1. RuRh5 in Cmmm: r2SCAN volume 13.7 Å³/atom